Computed values

[PET-OMAD-S (machine-learned potential)] Au1 Bi1 Ca1 Se3 (P2₁/m) (remark: without LO-TO splitting): maximum zone-center phonon frequency (no LO-TO splitting) = 189 cm⁻¹
[r²SCAN] Cr1 Rh6 Sn1 (P4/mmm), neutral vacant Sn site, 32-atom cell, from the pure elements: energy of formation = 3.4 eV
[PET-MAD-S 1.6 (machine-learned potential)] Nb3 Pd1 Ti4 (Pmmm), neutral antisite Ti on the Nb sublattice (8-fold site), 32-atom cell, from the pure elements: energy of formation = 0.0 eV
[r²SCAN+SOC] Al3 As1 N2 (P6₃mc), Mg substituting for Al (next to 4 N), 1 in 24 (remark: doubtful: it includes the strain energy of another functional's geometry): substitutional energy = -1.0 eV
[TM] Se8 V1 W3 (P6̄m2), I substituting for Se (site 3 of 4), 1 in 24: electronic DOS in a window of about ±0.4 eV centered on the Fermi energy = 0.212 states/eV per atom, spin polarisation near the Fermi level = -23.38 %, M_tot per cell = 2.386 μB, highest spin moment of any atom = 0.779 μB
[DFT-LDA] As1 Ge3 La8 Te4 (R3̄m), neutral vacant Ge site, 32-atom cell: electronic DOS in a window of about ±0.4 eV centered on the Fermi energy = 0.403 states/eV per atom
[r²SCAN] Rh2 Sn2 Sr1(100) slab (I4/mmm), 6.6 Å film: mean distance to the closest neighbouring atom = 2.721 Å, z_max − z_min of the slab's atomic positions = 4.721 Å, shortest interatomic contact = 2.508 Å
[HSE] YAl, (001) film, about 11 Å thick: electronic DOS in a window of about ±0.2 eV centered on the Fermi energy = 0.620 states/eV per atom